Computed values

Q: What does r²SCAN give for a Pb-for-In substitution (next to 3 Pd, 2 Pt and 6 Ti) in Ti2PtPdIn2 [P-6m2, #187] (1 in 12)?
A: The density of states within about 0.4 eV of the Fermi level is 0.714 states/eV per atom.

Q: What does WC give for WMo2Cr [P4mm, #99]?
A: The density of states within about 0.4 eV of the Fermi level is 0.680 states/eV per atom.

Task: estimate the r²SCAN result for a neutral La-on-Ba antisite in BaCa2LaNi [P4/mmm] (30-atom cell).
Answer: density of states within about 0.4 eV of the Fermi level 0.920 states/eV per atom

Q: What does vdW-DF-C09 give for a neutral Cr vacancy in MgFeCr3AlO8 [R3m] (28-atom cell) (remark: not the ground state)?
A: The density of states within about 0.4 eV of the Fermi level is 0.467 states/eV per atom, the spin polarisation near the Fermi level is 18.73 %, the net spin moment of the cell is 23.11 μB and the largest spin moment on one atom is 3.842 μB.

Q: What does GGA-PBEsol give for a neutral Sb-site vacancy (next to 3 Sn) in BaGaSnSb3 [P2_1/m, #11] (24-atom cell)?
A: The density of states within about 0.4 eV of the Fermi level is 0.328 states/eV per atom.

Task: estimate the HSE result for Cu substituting for Fe in Mn3FeB4 [Pm] (1 in 4).
Answer: density of states within about 0.4 eV of the Fermi level 0.254 states/eV per atom, spin polarisation near the Fermi level 8.77 %, net spin moment of the cell 35.8 μB and largest spin moment on one atom 2.807 μB

Task: estimate the HSE12s result for neutral antisite Nb on the Rh sublattice (site 2 of 2) in HfNbRh6 [P4/mmm, #123] (32-atom cell).
Answer: density of states within about 0.4 eV of the Fermi level 0.453 states/eV per atom

Task: estimate the GGA-PBEsol result for neutral antisite Au on the U sublattice in UAuCu4 [F-43m, #216] (24-atom cell) (remark: not the ground state; doubtful).
Answer: density of states within about 0.4 eV of the Fermi level 1.226 states/eV per atom, net spin moment of the cell 5.585 μB and largest spin moment on one atom 1.614 μB

Task: estimate the r2SCAN+SOC result for a neutral Si-on-As antisite in MgRh6SiAs3 [P-6m2] (33-atom cell).
Answer: density of states within about 0.4 eV of the Fermi level 0.421 states/eV per atom

Q: What does WC give for neutral antisite Ti on the Bi sublattice in TiPd6Bi [P4/mmm, #123] (32-atom cell)?
A: The density of states within about 0.4 eV of the Fermi level is 0.491 states/eV per atom.

Task: estimate the HSE result for ordered BaLaSi1.5Ge0.5 [Cm, #8].
Answer: density of states within about 0.4 eV of the Fermi level 0.551 states/eV per atom and energy of mixing from BaLaSi2 and BaLaGe2 in the Cmcm structure 3.682 meV/atom

Q: What does r²SCAN give for Zr6AlCrO2 [Amm2]?
A: The density of states within about 0.4 eV of the Fermi level is 0.685 states/eV per atom, the shear modulus (Hill average) is 86.30 GPa, the Young's modulus (Hill average) is 216.3 GPa, the energy of mixing from Zr3AlO and Zr3CrO in the Cmcm structure is 7.463 meV/atom, the Poisson's ratio (Hill average) is 0.253 and the longitudinal speed of sound in a polycrystal is 6.350 km/s.

Task: estimate the GGA-PBEsol result for a P-for-S substitution (site 1 of 3) in WSn3S5Se3 [Cm, #8] (1 in 10).
Answer: density of states within about 0.4 eV of the Fermi level 0.365 states/eV per atom

Q: What does r²SCAN give for a Nb-for-W substitution in HfWTi2O8 [P-4m2, #115] (1 in 4)?
A: The density of states within about 0.4 eV of the Fermi level is 0.301 states/eV per atom.

Task: estimate the WC result for Y2NiZn [Fm-3m].
Answer: density of states within about 0.4 eV of the Fermi level 0.686 states/eV per atom

Q: What does GGA-PBEsol give for Cu3Au-type VIr3?
A: The density of states within about 0.4 eV of the Fermi level is 0.656 states/eV per atom.

Q: What does HSE06+D3(BJ) give for ordered SnS0.75Se0.25Te [P3m1, #156]?
A: The density of states within about 0.4 eV of the Fermi level is 0.155 states/eV per atom.

Task: estimate the HSEsol+SOC result for NbWS3Te [Pmm2].
Answer: density of states within about 0.4 eV of the Fermi level 0.273 states/eV per atom

Q: What does OFR2 give for a Cd-for-Al substitution in Ti3Al [Pm-3n, #223] (1 in 8)?
A: The density of states within about 0.4 eV of the Fermi level is 1.398 states/eV per atom.

Task: estimate the GGA-PBEsol result for NbSi4C5 [R3m, #160].
Answer: density of states within about 0.4 eV of the Fermi level 0.237 states/eV per atom

Q: What does HSE give for Zr6O3N [R3, #146]?
A: The density of states within about 0.4 eV of the Fermi level is 0.297 states/eV per atom.

Task: estimate the HSE result for a neutral Cu-site vacancy in NbPdCu4 [F-43m, #216] (24-atom cell).
Answer: density of states within about 0.4 eV of the Fermi level 0.377 states/eV per atom

Q: What does r²SCAN give for a Bi-for-Ta substitution in TaPt2Se6 [P-3m1, #164] (1 in 4)?
A: The density of states within about 0.4 eV of the Fermi level is 0.190 states/eV per atom.

Task: estimate the N12 result for Au3Ga2Al [Pmmn, #59].
Answer: density of states within about 0.4 eV of the Fermi level 0.300 states/eV per atom